Computed values

(100) K2HgGeSe4 surface in I-42m, slab thickness = 11.9 Å by vdW-DF3-opt1 -> VBM depth below vacuum 5.57 eV
(110) Mn2CoSn surface in F-43m, slab thickness = 8.4 Å by optPBE-vdW (remark: doubtful: the cells may be in different spin or electronic states, so their differences needn't come from the stated change) -> net magnetization 1.98 μB per atom